Simulation summary

Q: What does PBE give for NbN on thirteen monolayers of aluminum nitride on GaN strained by +0%, with indium in atomic plane 4 of the channel (remark: planes in order from the GaN)?
A: The 2DEG density is 33.7 10¹²/cm², the mean height of the potential barrier is 1.56 eV, the buckling height of the least buckled nitride plane is 0.57 Å, the depth of the electron gas is 7.72 Å and the energy difference between subbands is 0.999 eV.

Q: What does PBE give for TiC on nitride planes Al·Al·Al·Al·Al·Al·Al·Al·Al·Al on GaN at +0% strain, In in channel plane 2 (remark: planes in order from the GaN)?
A: The 2DEG density is 7.57 10¹²/cm², the mean height of the potential barrier is 2.21 eV, the buckling height of the least buckled nitride plane is 0.58 Å, the depth of the electron gas is 3.94 Å and the energy difference between subbands is 0.783 eV.

Q: What does PBE give for NbC on GaN with an interlayer of ten aluminum nitride planes followed by two gallium nitride planes (strain +0%, indium in plane no. 6 of the channel) (remark: planes in order from the GaN)?
A: The 2DEG density is 15.0 10¹²/cm², the mean height of the potential barrier is 2.02 eV, the buckling height of the least buckled nitride plane is 0.58 Å, the depth of the electron gas is 12.1 Å and the energy difference between subbands is 0.737 eV.

Task: estimate the PBE result for TaC on nitride planes Al·Al·Al·Al·Al·Al on GaN at −2.4% strain, In in channel plane 3 (remark: planes in order from the GaN).
Answer: 2DEG density 3.22 10¹²/cm², buckling height of the least buckled nitride plane 0.62 Å, depth of the electron gas 6.06 Å and energy difference between subbands 1.11 eV

Q: What does LDA give for HfN on nitride planes Al·Al·Al·Al·Al·Al·Al·Al·Al·Al·Al·Al·Al·Ga on GaN at −1% strain, In in channel plane 3 (remark: planes in order from the GaN)?
A: The 2DEG density is 45.6 10¹²/cm², the mean height of the potential barrier is 1.49 eV, the buckling height of the least buckled nitride plane is 0.55 Å, the depth of the electron gas is 5.36 Å and the energy difference between subbands is 1.13 eV.

Task: estimate the PBE result for Hf on nitride planes Al·Al·Al·Ga·Al·Al·Ga·Al·Al·Ga·Al·Al on GaN at −1% strain, In in channel plane 2 (remark: planes in order from the GaN).
Answer: 2DEG density 19.9 10¹²/cm², mean height of the potential barrier 1.29 eV, buckling height of the least buckled nitride plane 0.59 Å, depth of the electron gas 3.79 Å and energy difference between subbands 0.918 eV

Task: estimate the DFT (PBEsol) result for the TiN/AlN/GaN heterostructure at a strain of −2.4% with a nine-monolayer AlN barrier and In in channel plane 3 (remark: planes in order from the GaN).
Answer: 2DEG density 18.3 10¹²/cm², mean height of the potential barrier 1.94 eV, buckling height of the least buckled nitride plane 0.60 Å, depth of the electron gas 5.76 Å and energy difference between subbands 1.18 eV